Relaxed structures from a DFT study of the reaction Si3H8* → SiH3SiH2SiH2* + H* on Si-terminated tetragonal WSi2(112) precovered with 6.4 Br per nm²

They can include metastable forms and reference structures, such as a clean host or a free molecule. Learned potentials proposed many of the starting structures, and made any amorphous part.

A slab (Br8Si60W24), relaxed in rev-vdW-DF2 with the first 48 atoms held:
92
Lattice="12.8777 0 0 -3.2607 9.6582 0 0 0 30" pbc="T T F"
Si 3.079 3.092 6
Si 9.518 3.092 6
Si -0.154 6.311 6
Si 6.285 6.311 6
Si 3.051 9.531 6
Si 9.49 9.531 6
Si 5.51 2.3 6.67
Si 11.949 2.3 6.67
Si 2.276 5.519 6.67
Si 8.715 5.519 6.67
Si -0.957 8.739 6.67
Si 5.482 8.739 6.67
W 1.479 1.485 7.321
W 7.918 1.485 7.321
W 4.685 4.705 7.321
W 11.124 4.705 7.321
W 1.451 7.924 7.321
W 7.89 7.924 7.321
Si 3.887 0.671 7.973
Si 10.326 0.671 7.973
Si 0.654 3.89 7.973
Si 7.093 3.89 7.973
Si 3.86 7.109 7.973
Si 10.299 7.109 7.973
Si 3.085 3.098 8.643
Si 9.524 3.098 8.643
Si -0.148 6.317 8.643
Si 6.29 6.317 8.643
Si 3.057 9.537 8.643
Si 9.496 9.537 8.643
W 5.493 2.283 9.294
W 11.932 2.283 9.294
W 2.26 5.503 9.294
W 8.699 5.503 9.294
W -0.973 8.722 9.294
W 5.465 8.722 9.294
Si 1.462 1.468 9.946
Si 7.901 1.468 9.946
Si 4.668 4.688 9.946
Si 11.107 4.688 9.946
Si 1.435 7.907 9.946
Si 7.874 7.907 9.946
Si 3.893 0.676 10.616
Si 10.332 0.676 10.616
Si 0.66 3.896 10.616
Si 7.099 3.896 10.616
Si 3.866 7.115 10.616
Si 10.304 7.115 10.616
W 3.084 3.079 11.294
W 9.512 3.1 11.267
W -0.139 6.324 11.261
W 6.266 6.292 11.3
W 3.044 9.541 11.293
W 9.498 9.534 11.27
Si 11.951 2.285 11.868
Si 5.422 2.352 11.9
Si 2.29 5.516 11.887
Si 8.706 5.522 11.879
Si -0.956 8.737 11.876
Si 5.504 8.657 11.91
Si 8.014 1.51 12.466
Si 1.446 7.921 12.565
Si 1.466 1.456 12.749
Si 11.111 4.689 12.723
Si 4.693 4.704 12.836
Si 7.883 7.948 12.845
W 0.629 3.898 13.109
W 10.338 7.119 13.115
W 10.361 0.719 13.175
W 7.155 3.874 13.218
W 3.936 0.585 13.3
W 3.785 7.17 13.287
Si 9.57 3.095 13.869
Si 2.943 3.388 13.882
Si 6.623 6.226 13.898
Si -0.22 6.268 13.85
Si 9.485 9.508 13.886
Si 6.241 1.536 14.03
Si 4.991 9.409 14.212
Si 12.053 2.339 14.493
Si 9.048 5.479 14.518
Si 2.019 5.68 14.539
Si -1.014 8.662 14.509
Si 2.47 8.88 14.659
Br 3.346 1.898 15.642
Br 5.125 6.65 15.673
Br 6.653 3.072 15.828
Br 11.968 2.301 16.756
Br 1.964 5.331 16.787
Br 8.972 5.516 16.785
Br -1.196 8.497 16.766
Br 2.514 8.978 16.928
